DFT results

crystal, symmetry, method, result
hexagonal Ag3Al2Au3, "P-62m, No. 189", r2SCAN, single-crystal elastic constant C11 166 GPa; single-crystal elastic constant C12 94.8 GPa; single-crystal elastic constant C13 103 GPa; single-crystal elastic constant C33 203 GPa; single-crystal elastic constant C44 41.8 GPa
cubic cesium hexachloroselenate(IV) (Cs2SeCl6), "Fm-3m, No. 225", r2SCAN+rVV10, single-crystal elastic constant C11 24.8 GPa; single-crystal elastic constant C12 11.7 GPa; single-crystal elastic constant C44 11.3 GPa
monoclinic As3S6Sc, "P21/m, No. 11", r2SCAN+rVV10, single-crystal elastic constant C46 9.4 GPa
Ca5Ag4Ge, P4/mmm, r2SCAN, single-crystal elastic constant C11 61.9 GPa; single-crystal elastic constant C12 33.5 GPa; single-crystal elastic constant C13 31.2 GPa; single-crystal elastic constant C33 62.4 GPa; single-crystal elastic constant C44 24.7 GPa; single-crystal elastic constant C66 22.5 GPa
triclinic tricalcium borate (Ca3(BO3)2), "P-1, No. 2", r2SCAN, single-crystal elastic constant C11 188 GPa; single-crystal elastic constant C12 60.5 GPa; single-crystal elastic constant C13 63.1 GPa; single-crystal elastic constant C22 119 GPa; single-crystal elastic constant C23 70.7 GPa; single-crystal elastic constant C33 150 GPa
orthorhombic CoHfV, "Amm2, No. 38", r2SCAN, single-crystal elastic constant C11 277 GPa; single-crystal elastic constant C12 112 GPa; single-crystal elastic constant C13 135 GPa; single-crystal elastic constant C22 224 GPa; single-crystal elastic constant C23 119 GPa; single-crystal elastic constant C33 223 GPa
rhombohedral zinc monoselenide (ZnSe), "R3m, No. 160", r2SCAN, single-crystal elastic constant C11 107 GPa; single-crystal elastic constant C12 48.9 GPa; single-crystal elastic constant C13 36.8 GPa; single-crystal elastic constant C33 125 GPa; single-crystal elastic constant C44 24.9 GPa; single-crystal elastic constant C14 2.0 GPa
cinnabar-type mercury(II) selenide, -, r2SCAN+rVV10, single-crystal elastic constant C11 41.9 GPa; single-crystal elastic constant C12 10.8 GPa; single-crystal elastic constant C13 19.3 GPa; single-crystal elastic constant C33 52.0 GPa; single-crystal elastic constant C44 19.6 GPa; single-crystal elastic constant C14 10.3 GPa
triclinic pentavanadium octasulfide (V5S8), "P-1, No. 2", r2SCAN, single-crystal elastic constant C45 -4.5 GPa; single-crystal elastic constant C46 3.1 GPa; single-crystal elastic constant C56 4.5 GPa
orthorhombic IrMoRhV, "Pmmm, No. 47", r2SCAN, single-crystal elastic constant C44 224 GPa; single-crystal elastic constant C55 172 GPa; single-crystal elastic constant C66 168 GPa
monoclinic Au2IrZn6, "C2/m, No. 12", r2SCAN, single-crystal elastic constant C11 215 GPa; single-crystal elastic constant C12 108 GPa; single-crystal elastic constant C13 95.0 GPa; single-crystal elastic constant C22 185 GPa; single-crystal elastic constant C23 150 GPa; single-crystal elastic constant C33 188 GPa
monoclinic C3O2Zr6, "C2/m, No. 12", r2SCAN, single-crystal elastic constant C46 0.0 GPa
monoclinic Ni3Pt4Ti2, "C2/m, No. 12", r2SCAN, single-crystal elastic constant C46 10.8 GPa
monoclinic B5Ca2Os3, "C2, No. 5", r2SCAN, single-crystal elastic constant C44 121 GPa; single-crystal elastic constant C55 29.1 GPa; single-crystal elastic constant C66 35.2 GPa; single-crystal elastic constant C15 -18.6 GPa; single-crystal elastic constant C25 -14.1 GPa; single-crystal elastic constant C35 -19.1 GPa
C4H18N2O9P2Zn, P-1, r2SCAN+rVV10, single-crystal elastic constant C45 1.6 GPa; single-crystal elastic constant C46 -0.4 GPa; single-crystal elastic constant C56 1.0 GPa
hexagonal CoSiTi, "P-62m, No. 189", r2SCAN, single-crystal elastic constant C11 295 GPa; single-crystal elastic constant C12 80.2 GPa; single-crystal elastic constant C13 157 GPa; single-crystal elastic constant C33 269 GPa; single-crystal elastic constant C44 139 GPa
orthorhombic CsHTe, "Amm2, No. 38", r2SCAN+rVV10, single-crystal elastic constant C11 25.8 GPa; single-crystal elastic constant C12 3.5 GPa; single-crystal elastic constant C13 3.8 GPa; single-crystal elastic constant C22 25.0 GPa; single-crystal elastic constant C23 15.2 GPa; single-crystal elastic constant C33 25.5 GPa
orthorhombic BaCuSn2, "Cmcm, No. 63", r2SCAN, single-crystal elastic constant C44 43.6 GPa; single-crystal elastic constant C55 33.5 GPa; single-crystal elastic constant C66 34.7 GPa
triclinic Ag9NO11Si2, "P1, No. 1", r2SCAN, single-crystal elastic constant C11 106 GPa; single-crystal elastic constant C12 75.1 GPa; single-crystal elastic constant C13 83.9 GPa; single-crystal elastic constant C22 86.1 GPa; single-crystal elastic constant C23 76.4 GPa; single-crystal elastic constant C33 129 GPa
tetragonal Cu5Pd4Pt, "P4/mmm, No. 123", r2SCAN, single-crystal elastic constant C11 202 GPa; single-crystal elastic constant C12 171 GPa; single-crystal elastic constant C13 172 GPa; single-crystal elastic constant C33 200 GPa; single-crystal elastic constant C44 101 GPa; single-crystal elastic constant C66 97.6 GPa
orthorhombic Ca2InSi2, "Cmmm, No. 65", r2SCAN, single-crystal elastic constant C44 32.7 GPa; single-crystal elastic constant C55 48.9 GPa; single-crystal elastic constant C66 29.8 GPa
Zr2CN, C2/c, r2SCAN, single-crystal elastic constant C11 491 GPa; single-crystal elastic constant C12 142 GPa; single-crystal elastic constant C13 112 GPa; single-crystal elastic constant C22 490 GPa; single-crystal elastic constant C23 115 GPa; single-crystal elastic constant C33 506 GPa
monoclinic OSb2Y2, "C2/m, No. 12", r2SCAN+rVV10, single-crystal elastic constant C46 -8.7 GPa
orthorhombic Al3Cu2HfPdZr2, "Amm2, No. 38", r2SCAN, single-crystal elastic constant C11 209 GPa; single-crystal elastic constant C12 108 GPa; single-crystal elastic constant C13 106 GPa; single-crystal elastic constant C22 229 GPa; single-crystal elastic constant C23 83.7 GPa; single-crystal elastic constant C33 227 GPa
monoclinic Al2CaO6Si, "C2, No. 5", r2SCAN, single-crystal elastic constant C46 17.2 GPa
monoclinic AgAl3Sr2, "Cm, No. 8", r2SCAN, single-crystal elastic constant C46 9.4 GPa
tetragonal Co3NiRh4, "I4/mmm, No. 139", r2SCAN, single-crystal elastic constant C11 311 GPa; single-crystal elastic constant C12 146 GPa; single-crystal elastic constant C13 199 GPa; single-crystal elastic constant C33 286 GPa; single-crystal elastic constant C44 153 GPa; single-crystal elastic constant C66 115 GPa
tetragonal Ag8Sb, "I4/mmm, No. 139", r2SCAN, single-crystal elastic constant C11 138 GPa; single-crystal elastic constant C12 63.9 GPa; single-crystal elastic constant C13 85.5 GPa; single-crystal elastic constant C33 114 GPa; single-crystal elastic constant C44 35.1 GPa; single-crystal elastic constant C66 9.2 GPa
monoclinic Ca2N2Ni, "C2/m, No. 12", r2SCAN, single-crystal elastic constant C46 -2.7 GPa
trigonal ordered Mg0.2Zn0.8O, "P3m1, No. 156", r2SCAN, single-crystal elastic constant C11 209 GPa; single-crystal elastic constant C12 124 GPa; single-crystal elastic constant C13 108 GPa; single-crystal elastic constant C33 205 GPa; single-crystal elastic constant C44 41.1 GPa; single-crystal elastic constant C14 -0.4 GPa
CaTe2O5, P21/c, r2SCAN, single-crystal elastic constant C46 0.1 GPa
monoclinic AgAsO5Sn, "C2/c, No. 15", r2SCAN, single-crystal elastic constant C44 17.2 GPa; single-crystal elastic constant C55 68.1 GPa; single-crystal elastic constant C66 35.4 GPa; single-crystal elastic constant C15 23.5 GPa; single-crystal elastic constant C25 5.2 GPa; single-crystal elastic constant C35 -22.3 GPa